Q: What does optPBE-vdW give for a zinc-for-silver substitution (ZnAg) (site 4 of 5) in Ag5Al4Cu [Pm] (1 in 20)?
A: The density of states within about 0.4 eV of the Fermi level is 0.258 states/eV per atom.

Task: estimate the HSE06+D3 result for TaV3Se10 [Pm].
Answer: mean distance from Ta to its 5 nearest neighbours 2.493 Å

Q: What does HISS give for a 2D sheet of GaNi5Se2 [I4/mmm] (1 layer)?
A: The calculated band gap is 0.0 eV.

Q: What does DFT-PBEsol give for In3Ir5 [Cmmm]?
A: The density of states within about 0.4 eV of the Fermi level is 0.909 states/eV per atom.

Q: What does GW (G0W0@PBEsol) give for a (0 1 0)-oriented surface of wolframite-type GaNbO4 (5.6 Å film) (remark: doubtful: the cells may differ in a second way, such as a distortion that only some of them made, so their differences needn't come from the stated change)?
A: The calculated smallest direct gap is 6.166 eV.

Task: estimate the TASK result for a thallium-for-gallium substitution (TlGa) (site 1 of 2) in Al2As6Ga3In [C2] (1 in 12).
Answer: calculated widest gap near the Fermi level 1.794 eV and calculated gap between filled and empty levels 1.794 eV

Task: estimate the SCAN+rVV10 result for AlSbTeZn [Cm].
Answer: volume 29 Å³/atom

Q: What does HISS+SOC give for a (1 1 0)-oriented surface of RhRuVZn [F-43m] (8.4 Å film)?
A: The work function is 4.6 eV.

Task: estimate the DFT-r2SCAN result for Pd2SiY [P6_3/mmc].
Answer: energy of formation -0.9 eV/atom

Q: What does DFT-PBEsol give for Mg2Pd3Sn2 [R3m]?
A: The elastic constant C33 is 169.6 GPa, the elastic constant C44 is 34.80 GPa, the Poisson's ratio (Hill average) is 0.350, the longitudinal speed of sound in a polycrystal is 4.375 km/s, the transverse speed of sound in a polycrystal is 2.102 km/s and the elastic Debye temperature is 267.8 K.

Task: estimate the MS1 result for a (11-20)-oriented surface of Ag2NaSe2Tl [P-3m1] (8.9 Å film).
Answer: electron affinity 3.5 eV

Task: estimate the DFT-PBEsol result for a neutral Ar interstitial in CaMgCu [Pbcm] (24-atom cell).
Answer: density of states within about 0.4 eV of the Fermi level 0.511 states/eV per atom

Task: estimate the r2SCAN+rVV10 result for ZrSc15Pt8Zn4 [R3m].
Answer: density of states within about 0.4 eV of the Fermi level 0.640 states/eV per atom

Task: estimate the DFT-HSE06 result for Ni5Sb2 [P-1].
Answer: density of states within about 0.4 eV of the Fermi level 0.442 states/eV per atom

Q: What does DFT-HSE06 give for a neutral Sb vacancy in Co4SnSb12 [Im-3] (34-atom cell, from the pure elements) (remark: doubtful: it includes the strain energy of another functional's geometry)?
A: The defect formation energy is -1.0 eV.

Task: estimate the r2SCAN+rVV10 result for a neutral Te vacancy (site 2 of 2) in Co2Te2ClBr [Pmm2] (24-atom cell).
Answer: mean outward shift of the defect site's first shell of neighbours 0.211 Å and largest shift of a host atom 0.345 Å

Task: estimate the PBEsol0+SOC result for Nb3O12Sn2Ta [P1].
Answer: calculated band gap 3.3 eV

Task: estimate the DFT-HSE06 result for a (1 0 0)-oriented surface of Ca2O8SnTi2 [C2/m] (10.4 Å film).
Answer: ionization energy 4.6 eV

Task: estimate the PET-OMAD-S (machine-learned potential) result for a calcium-for-palladium substitution (CaPd) in delafossite CoO2Pd [R-3m] (1 in 7).
Answer: substitution energy -2.8 eV

Q: What does MACE-MPA-0 (machine-learned potential) give for CuMgPd2 [Fm-3m]?
A: The lowest optical phonon at the zone centre (negative if imaginary) is 125.7 cm⁻¹.

Task: estimate the DFT-r2SCAN result for a magnesium-for-indium substitution (MgIn) (8-fold site) in In5La9Ru4 [I4/mmm] (1 in 10).
Answer: substitution energy 1.3 eV

Q: What does DFT-r2SCAN give for a (1 0 0)-oriented surface of As4GeSnZn2 [I-4] (14.4 Å film)?
A: The electron affinity is 4.6 eV.

Q: What does MN12-SX give for a gallium-for-thallium substitution (GaTl) in AuBr4Tl [C2/m] (20% Ga)?
A: The calculated widest gap near the Fermi level is 1.794 eV and the calculated gap between filled and empty levels is 1.794 eV.

Task: estimate the DFT-PBEsol result for Hf3Sc3Ru4Ga2 [I4/mmm].
Answer: energy of formation -0.7 eV/atom

Task: estimate the r2SCAN+rVV10 result for Pt2Se8SnV [P2/m].
Answer: density of states within about 0.4 eV of the Fermi level 0.340 states/eV per atom, spin polarisation near the Fermi level 41.04 % and largest spin moment on one atom 1.681 μB

Task: estimate the DFT-r2SCAN result for Ag6CuPd5Sn4 [Fmm2].
Answer: energy of formation -0.2 eV/atom

Q: What does DFT-r2SCAN give for CaO8SrY4 [Amm2]?
A: The density is 4.998 g/cm³, the mean distance to the nearest neighbour is 2.266 Å, the lattice constant a is 11.00 Å, the lattice constant b is 3.333 Å, the lattice constant c is 11.08 Å and the mean distance from Sr to its 6 nearest neighbours is 2.588 Å.

Task: estimate the DFT-HSE06 result for Ag4CaGe3ScSr [I2_12_12_1] (remark: doubtful: it includes the strain energy of another functional's geometry).
Answer: energy of mixing from Ca2ScAg4Ge3 and Sr2ScAg4Ge3 in the P-4m2 structure 2.710 meV/atom

Task: estimate the MS-PBEl result for Au2Ir6TaY7 [Imm2] (far pair).
Answer: density of states within about 0.4 eV of the Fermi level 0.573 states/eV per atom

Task: estimate the DFT-PBEsol result for the neutral platinum vacancy (VPt) (6-fold site) in Au2Pt7Sr3 [C2/m] (36-atom cell) (remark: doubtful: it relaxed to a cell whose proportions differ from the given one's by over 8%).
Answer: density of states within about 0.4 eV of the Fermi level 0.490 states/eV per atom

Q: What does MACE-MPA-0 (machine-learned potential) give for a hafnium-for-zirconium substitution (HfZr) in AgCuZr [P-6m2] (1 in 12)?
A: The substitution energy is 0.2 eV.

Q: What does DFT-PBEsol give for a (11-20)-oriented surface of CMn2Zn [R-3m] (8.4 Å film)?
A: The surface energy is 2.4 J/m2.